According to DFT (PBE), InGa4AlN6 (space group Cm, No. 8) ((010) in-plane biaxial strain of +2%) has a direction-averaged hole mass m_h (harmonic mean) of 0.373 m₀, a strain energy of 9.902 meV per atom and a half-trace of the in-plane stress tensor (compression negative) of 6.623 GPa.

At the DFT (PBEsol) level, Pb2SrIrO6 (space group Fm-3m, No. 225) (at p = 12 GPa) shows a lattice constant a of 8.182 Å, a density of 9.583 g/cm³, a mean NN distance of 2.103 Å, a shortest Sr nearest-neighbour distance of 2.234 Å, a distance from Sr to its farthest first-shell neighbor of 2.234 Å and a volumetric change of -7.878 %.

According to DFT (PBE), CaBe3Co (space group Cmcm, No. 63) has an average volume per atom of 13.3 Å³/atom.

At the optB88-vdW level, ordered Ba0.5Sr0.5ZrO3 (space group Amm2, No. 38) shows a direction-averaged hole mass m_h (harmonic mean) of 1.317 m₀.

According to SCAN, TiGe3O8 (space group Pmmm, No. 47) (constrained to the SnGe3O8 lattice) has a computed VBM–CBM gap of 1.25 eV.

At the PBE0@PBE level, a two-dimensional (2D) nanosheet of Sb2SeTe2 (uniaxially strained by -1.5% along a shortest lattice vector) (remark: doubtful) shows an IP of 5.41 eV.

At the PET-MAD-S 1.6 (machine-learned potential) level, Sn3As4 (space group P6_3/m, No. 176) shows an average volume per atom of 33.0 Å³/atom.

According to GW (G0W0@PBE), ordered Ge0.5Si0.5O2 (space group Cmmm, No. 65) (uniaxial strain ∥ [100]: -0.8%) has a computed VBM–CBM gap of 5.61 eV.

At the AM05 level, Zr2VWMn4 (space group R-3m, No. 166) shows a density of states N(E) averaged over approximately E_F ± 0.2 eV of 0.634 states/eV per atom.

At the PBE+U level, Cs6Mn2O5 (space group P4_2/mnm, No. 136) shows an average volume per atom of 27.7 Å³/atom.

At the DFT (PBEsol) level, KCrP2O7 (space group C2, No. 5) (constrained to the KCrAs2O7 lattice) (remark: doubtful) shows an electron effective mass of 2.44 m₀.

According to EAM (force field), FeCo3 (space group Pmm2) (-1% biaxial strain in the (010) plane) has an average volume per atom of 11.0 Å³/atom.

At the AM05 level, MgHfO3 (space group I4/mcm, No. 140) shows an electron effective mass of 0.33 m₀.

According to PET-OMat-S (machine-learned potential), YSc7N8 (space group P2/m) has an average volume per atom of 11.9 Å³/atom.

According to DFT (PBEsol), B1 HfC has a VRH Poisson's ratio of 0.197, a longitudinal sound velocity v_l (polycrystalline) of 6.317 km s⁻¹, an isotropic aggregate V_S of 3.881 km s⁻¹ and a Debye temperature from elastic constants of 552.2 K. In the lab, it shows a Poisson's ratio of 0.18 (298 K) and a Debye temperature of 553 K (from elastic constants, per gram-atom basis, average or preferred value).

At the DFT (PBEsol) level, PdPtGe (space group Amm2) (+1.8% shear strain between [010] and [001]) shows a mean NN distance of 2.501 Å, a shortest Pd nearest-neighbour distance of 2.434 Å and a distance from Pd to its farthest first-shell neighbor of 2.911 Å.

At the r2SCAN meta-GGA level, Ba3HfSn2O9 (space group P4/mmm, No. 123) shows an electron effective mass of 0.28 m₀.

According to DFT (PBEsol), tetragonal La4Ni3O10 has a formation energy from the elements of -2.49 eV/atom.

According to DFT (PBE), ordered Sc0.75In0.25N (space group P2_1/m, No. 11) has a density of 5.328 g/cm³, a mean NN distance of 2.250 Å, a lattice constant a of 5.576 Å, a cell length b of 3.239 Å, a cell length c of 10.70 Å and a β (conventional cell) of 99.64 °.

According to SevenNet-0 (machine-learned potential), NaCuSn (space group P6_3/mmc, No. 194) (remark: doubtful: it relaxed to a cell whose proportions differ from the given one's by over 8%) has a formation energy from the elements of -0.05 eV/atom.

At the PBE0 level, cubic CsPbBr3 (uniaxial strain ∥ [111]: -2.4%) shows a computed min. direct gap of 2.900 eV.

According to DFT-LDA, ordered Mg0.375Cd0.5Hg0.125S (space group Pm, No. 6) has a formation energy from the elements of -0.94 eV/atom.

At the DFT (PBE) level, Hf3NbO8 (space group P-4m2, No. 115) ((001) plane strained biaxially by +2%, remaining dimensions unchanged) shows a mean NN distance of 2.080 Å, a shortest Hf nearest-neighbour distance of 2.085 Å and a distance from Hf to its farthest first-shell neighbor of 2.086 Å.

According to EAM (force field), CuAl7 (space group C2/m) (-2.4% biaxial strain in the (001) plane) has a strain energy of 14.97 meV per atom and a half-trace of the in-plane stress tensor (compression negative) of -7.070 GPa.